Formula; Space group; Case; Functional; Remark; Highest phonon wavenumber at q = 0 (without LO–TO splitting) [cm⁻¹]
GeSiO4; C2221; +0.5% biaxial strain in the (010) plane; MACE-MPA-0 (machine-learned potential); without LO-TO splitting; 1066
AuAg2Sn; P3m1, No. 156; -; PBE; without LO-TO splitting; 145
spinel Sn3N4; Fd-3m, No. 227; -; PBEsol; without LO-TO splitting; 717
ordered MgSe0.4Te0.6; C2/m, No. 12; -; PET-OMAD-S (machine-learned potential); without LO-TO splitting; 223